DFT results

| Crystal | Symmetry | Method | Result |
|---|---|---|---|
| Na$_2$SrNp$_2$O$_7$ | #139 | r2SCAN shifted to the HSE06 gap | refractive index at 589 nm (across c) 2.07; refractive index at 589 nm (along c) 2.03 |
| Ra$_2$NbF$_8$ | #8 | r2SCAN shifted to the HSE06 gap | refractive index at 589 nm (at 53° from c) 1.60; refractive index at 589 nm (along b) 1.61; refractive index at 589 nm (at 18° from a) 1.61 |
| Li$_2$CaH$_4$ | #141 | r2SCAN shifted to the HSE06 gap | refractive index at 589 nm (across c) 1.96; refractive index at 589 nm (along c) 1.89 |
| C4H5ON2Br | P-1 | r2SCAN+rVV10 shifted to the HSE06 gap | refractive index at 589 nm (at 21° from c) 1.54; refractive index at 589 nm (at 30° from a) 1.83; refractive index at 589 nm (nearly perpendicular to the ac plane) 1.91 |
| BaTe$_2$ | #15 | r2SCAN+rVV10 shifted to the HSE06 gap | refractive index at 589 nm (at 3° from a) 1.85; refractive index at 589 nm (along b) 1.80; refractive index at 589 nm (nearly perpendicular to the ab plane) 2.39 |
| PrDyO$_2$(OH)$_2$ | #6 | r2SCAN shifted to the HSE06 gap | refractive index at 589 nm (perpendicular to the ab plane) 1.85; refractive index at 589 nm (along b) 1.89; refractive index at 589 nm (along a) 1.90 |
| C$_4$H$_{11}$NO$_4$ | #29 | r2SCAN+rVV10 shifted to the HSE06 gap | refractive index at 589 nm (along a) 1.60; refractive index at 589 nm (along b) 1.56; refractive index at 589 nm (along c) 1.52 |
| C4H14N2O16Se6Zn2 | P-1 | r2SCAN+rVV10 shifted to the HSE06 gap | refractive index at 589 nm (at 53° from b) 1.79; refractive index at 589 nm (at 14° from c) 1.81; refractive index at 589 nm (at 26° from a) 1.90 |